Computed values

Compound & Space group & observed & Functional & Calculated energy gap [eV] \\
\hline
K2Sr(SO4)2 & R-3m & - & DD-r2SCANH with spin-orbit coupling & 10.53 \\
LuOsB4 (lutetium osmium boride) & Pbam & - & r2SCAN & 0.00 \\
BaCdTl intermetallic & P-62m & - & r2SCAN & 0.00 \\
LiLaTi2O6 (lithium lanthanum titanium oxide) & R3 & - & HSE06 & 5.32 \\
MnFeO3 (manganese iron oxide) & R3 & - & r2SCAN+U & 0.35 \\
Mn2CrCl7 & R-3m & - & r2SCAN+rVV10 & 1.24 \\
RbLiMoO4 (rubidium lithium molybdenum oxide) & P63 & - & PBE & 4.46 \\
RbCu2VO5 (rubidium copper vanadium oxide) & P4mm & - & HSE06 & 2.88 \\
TlH5P2O8 & C2/c & - & HSE06 & 6.74 \\
BC2N & Pm & BC2N (phase not stated): band gap 2.0 eV & DD-r2SCANH & 1.40 \\
Rb2LiInBr6 (rubidium lithium indium bromide) & Fm-3m & - & r2SCAN+rVV10 & 2.24 \\
Y3Co2 intermetallic & Pnnm & - & PBE & 0.00 \\